Simulation summary

hybrid DFT (HSE06) predicts that H interstitial (H_i) near the interface, o-HfO2(100) on a-Al2O3 (site in a-Al2O3 at 3.6 Å from interface no. 1, bound to 1 O in the +1 state and to 2 Al in the -1 state) (remark: one site in one model; includes a wider rearrangement of the stack; this method missed its lab check; includes rebonding) has a mass-weighted structural difference between the equilibrium geometries in charge states +1 and -1 of 12.9 amu^½ Å.
DFT (r2SCAN) predicts that an O atom (bonded to 2 Ga and 1 Zn; to 1 Ga and 2 Zn without the defect; 3.87 Å from the defect) at interstitial H (charge -1; as a hydroxyl; nearest metals Zn at 2.4 Å, Zn at 2.6 Å, Zn at 2.7 Å, Zn at 2.7 Å and Zn at 2.7 Å) in amorphous Ga-Zn oxide (Ga:Zn = 1:5) (remark: such values missed their lab check; a learned potential made the glass; metals trap two of the electrons, and in HSE06 such forms are almost never as stable as charge +1; includes a lasting rearrangement of the glass) has a C_Q (e²qQ/h) of ¹⁷O of 4.89 MHz and an asymmetry parameter η of the electric field gradient tensor of 0.42.
r²SCAN on r²SCAN+rVV10 geometries predicts that the reaction Si-O + H2 → Si-H + H-O of one molecule with one Si-O bond in normal-density SiO2 continuous random network generated by bond switching (single typical site: bond length 1.62 Å, Si under attack with 4 O neighbors, departing O with 2 Si neighbors and a bond angle of 127°) (remark: the same calculation in r2SCAN+rVV10 missed its lab check on reaction energies; the glass is a bond-switching model) has a net reaction energy E_rxn (reference: molecule in vacuum and empty glass matrix, negative values favorable) of 1.79 eV.
DD-PBE0 on HSE06 geometries predicts that the Y–C complex (Y_Al–C_O) in alpha-aluminum(III) oxide (charge +1, spin 1/2, about C1 symmetry, nucleus: Al with 5 O at 1.84 to 1.99 Å and 1 C at 1.98 Å, 1.98 Å from the atom with the most spin) (remark: a lower, rearranged state exists; the isotropic part lacks core polarization) has a ²⁷Al isotropic hyperfine coupling constant of -35.2 MHz and a b(²⁷Al) = (A∥ − A_iso)/2 of 0.68 MHz.
PBEsol on r²SCAN geometries gives tungsten interstitial in amorphous Ta3N5 (q = +6, EF = Eg/2 above the VBM, average of the lowest-energy sites of all cells) (remark: not checked against measurements; a learned potential made the glass; the glass settled further in some cells; this method may prefer other sites) a dissolution energy relative to bulk W of -4.16 eV and a formation energy with μ_W set to the energy of an isolated W atom of -13.31 eV.
rev-vdW-DF2 with HSE06 band edges predicts that the Ni interstitial (Ni_i) in zircon-type hafnium(IV) silicate (using elemental reference phases for the atomic chemical potentials) (remark: a lower state may be missing; not checked against measurements) has a formation energy for EF in the middle of the band gap of 3.82 eV and a favored charge state for the Fermi level at the gap center of 1 e.
PBEsol ΔSCF on r²SCAN geometries predicts that the F–Na complex (F_i–Na_Ca) in calcium difluoride (CaF2) [#225] (charge 0, atom: Na with 8 F at 2.18 to 2.81 Å, part of the defect) (remark: such values missed their lab check, which had only other elements) has a Na 1s binding energy minus that of sodium substituting for calcium in charge state -1 of 0.39 eV.
CCSD(T)//ωB97X-D3(BJ) predicts that the gas-phase dissociative electron attachment e⁻ + MoCpCl(CO) → MoCp(CO) + Cl⁻ (remark: not checked against measurements; some of this molecule's thresholds have a large triples correction; a ground state's spin is unsure) has a reaction threshold energy from thermochemistry at 0 K of 0.94 eV.
hybrid DFT (HSE06) gives the Zn–B complex (Zn_Ga–B_Ga) in gallium mononitride (GaN) (charge 0, spin 1/2, about C1 symmetry, nucleus: B with 3 N at 1.49 to 1.55 Å, part of the defect, 2.78 Å from the atom with the most spin) (remark: in a test radical the isotropic part was over 25% off the all-electron value) a smallest-magnitude principal value of the ¹¹B hyperfine tensor of 0.41 MHz, an intermediate-magnitude principal value of the ¹¹B hyperfine tensor of -1.47 MHz, a ¹¹B principal hyperfine component Azz (largest in magnitude) of -1.55 MHz and a part of the ¹¹B hyperfine constant a_iso due to core-electron spin polarization of 0.86 MHz.
r²SCAN+rVV10 predicts that baddeleyite-type (P21/c) ZrO2 with 1.56% of O sites left empty and no charge compensation of the vacancies (in-plane lattice fixed to that of the (111)-oriented polar phase under 0% biaxial strain, own lowest-energy orientation, Zr32O63 supercell) (remark: not checked against measurements; the monoclinic phase is strongly distorted) has a relative energy with respect to the ferroelectric Pca2_1 film of 50.0 meV per formula unit.
PBEsol on HSE06 geometries gives the Y–C complex (Y_Hf–C_O) in monoclinic hafnium(IV) oxide [#14] (+2 charge state, spin-1/2, at the O site with 3 Hf neighbors at an average distance of 2.08 Å, near-C1 symmetry) an integrated spin density summed over all C sites of 0.49 electrons, an integrated spin density summed over all Hf sites of 0.18 electrons, an integrated spin density summed over all O sites of 0.33 electrons and an integrated spin density summed over all Y sites of 0.00 electrons.
DFT (r2SCAN) predicts that wolfram (W) [#223] (A15-type, [100] tensile loading, transverse and shear stresses relaxed) (remark: past the first instability in r2SCAN) has a min. W-W distance at max. stress (neighbors defined at zero strain) of 2.33 angstrom and a d_max(W–W) at peak stress over the neighbour pairs of the undeformed lattice of 3.54 angstrom.
r²SCAN+rVV10 with PBEsol's Born charges and ε∞ gives a TiO2/HfO2 superlattice (anatase structure, (100) orientation) (2 and 2 cation planes in turn, stress-free, space group Pmna, the ideal anatase cell's axes, single domain at 0 K and fixed strain) (remark: this method missed its lab check; functionals give different space groups) an average static dielectric constant of 47.6, an out-of-plane static dielectric constant of 24.1, an a-axis static dielectric constant of 24.1, an εb(0) of 98.0 and a static k value in the c direction of 20.7.
r²SCAN+rVV10 gives the reaction O-H* + O-Ta(NMe2)4* → (O)2Ta(NMe2)3* + HNMe2 (later ligand exchange; following O-H* + Ta(NMe2)5 → O-Ta(NMe2)4* + HNMe2; the grafted Ta is bonded to one O of the surface) on hydroxylated hexagonal-phase La2O3 (0001) (OH coverage = 10.0 nm⁻²) (cell cross-section 1.20 nm² parallel to the surface) a ZPE correction to Ea of 0.00 eV and a ZPE correction to the reaction energy, with separated products as the final state of 0.08 eV.
harmonic transition-state theory on r²SCAN+rVV10//rev-vdW-DF2 gives the reaction AlCl3* → AlCl2* + Cl* on Al/Ni-terminated NiAl(110) precovered with 2.4 dmap per nm² (1.64 nm² cell, dmap: 1-dimethylamino-2-propoxide) (remark: the same calculation in rev-vdW-DF2 missed its lab check on clean surfaces' barriers; the layer has a lower arrangement that the search missed; the saddle has no imaginary mode on a rigid slab; the layer rearranges into a higher form than its reference, and a lower one may exist; may be too fast, as any rise to the separated fragments isn't counted) a decadic logarithm of the forward rate coefficient in s⁻¹ at 200 °C of 11.9, a decadic logarithm of the forward rate coefficient in s⁻¹ at 300 °C of 12.0 and a decadic logarithm of the forward rate coefficient in s⁻¹ at 400 °C of 12.1.
ωB97M-V/SMD//B3LYP-D4 gives the aqueous cleavage of the Ti-O bond of Ti(OH)F2-OTi(OH)3 (a cluster model of TiO2) by H3PO4 (3 further explicit waters, etchant at 1 mol/L, a path on which the metal first binds the new group) (remark: this method missed its lab check; the metal has fewer neighbors than in many solids, so may react far more easily than its film; the metal may hold too few waters; ωB97M-V's barriers on metals are below measured ones; forms with a further bridge, which can be much lower, were left out) an activation free energy at 25 °C (largest rise from the reactants or any earlier minimum) of 55.5 kJ/mol and a log10(k_Eyring/s⁻¹) per bond at 25 °C with 1 mol/L etchant of 3.1.